Simulation summary

second transition state for hydrolysis of the Si–O bond in the SiO2 cluster model Si(OH)F2-OSiH3 in water, 2 further explicit waters, in pure water, associative path; at this point: H transfer | ωB97M-V/SMD//B3LYP-D4 | Wiberg bond index of the Si–O bond to the leaving group: 0.45 | IAO partial charge of the central Si: 1.97 e | IAO-derived partial atomic charge on the O being displaced: -0.92 e
the third intermediate in the aqueous cleavage of the Si-O bond of SiF3-OTi(OH)3 (a cluster model of a silicate of Ti) by OH⁻, 3 further explicit waters, etchant at 1 mol/L, associative path; at this point: adduct | ωB97M-V/SMD//B3LYP-D4 | Wiberg bond index of the Si–O bond to the leaving group: 0.49 | IAO partial charge of the central Si: 1.92 e | IAO-derived partial atomic charge on the O being displaced: -0.73 e
first transition state in the aqueous cleavage of the Si-O bond of Si(OH)3-OH by acid hydrolysis with H3O⁺, no further explicit waters, etchant at 1 mol/L, associative path; at this point: Si-O forms | ωB97M-V/SMD//B3LYP-D4 | Wiberg bond index of the Si–O bond to the leaving group: 0.49 | IAO partial charge of the central Si: 1.99 e | IAO-derived partial atomic charge on the O being displaced: -0.66 e | WBI(Si–O, forming): 0.05
first intermediate in the aqueous cleavage of the Si-O bond of Si(C6H5)(OH)2-OSiH3 (a cluster model of a low-k film or a silane's monolayer) by water (helped by H3PO4), 3 further explicit waters, etchant at 1 mol/L, associative path; at this point: adduct | ωB97M-V/SMD//B3LYP-D4 | Wiberg bond index of the Si–O bond to the leaving group: 0.58 | IAO partial charge of the central Si: 1.77 e | IAO-derived partial atomic charge on the O being displaced: -0.99 e
third intermediate in the aqueous cleavage of the Si-O bond of Si(NH2)2(OH)-OSiH3 (a cluster model of silicon oxynitride) by F⁻ with NH4⁺, 3 further explicit waters, etchant at 1 mol/L, its parts already together, associative path; at this point: adduct | ωB97M-V/SMD//B3LYP-D4 | Wiberg bond index of the Si–O bond to the leaving group: 0.57 | IAO partial charge of the central Si: 1.82 e | IAO-derived partial atomic charge on the O being displaced: -1.04 e | Wiberg bond order of the new Si–F bond: 0.45
second intermediate in the aqueous cleavage of the Si-O bond of SiF3-OSi(OH)3 (a cluster model of SiO2) by water (helped by acetic acid), 3 further explicit waters, etchant at 1 mol/L, associative path; at this point: adduct | ωB97M-V/SMD//B3LYP-D4 | Wiberg bond index of the Si–O bond to the leaving group: 0.56 | IAO partial charge of the central Si: 1.96 e | IAO-derived partial atomic charge on the O being displaced: -1.02 e
the second intermediate in the aqueous cleavage of the Si-O bond of Si(OSiH3)3-OH (a cluster model of SiO2) by water (helped by ethylenediamine), 3 further explicit waters, etchant at 1 mol/L, associative path; at this point: adduct | ωB97M-V/SMD//B3LYP-D4 | Wiberg bond index of the Si–O bond to the leaving group: 0.68 | IAO partial charge of the central Si: 1.84 e | IAO-derived partial atomic charge on the O being displaced: -0.87 e